Calculated properties

Within r2SCAN+rVV10, the (100) surface of Sn5TeSe4 (I4) (ending in half a plane of SnTe over SnSe, from the bulk band edges) is found to have a conduction band minimum below the vacuum level of 3.92 eV.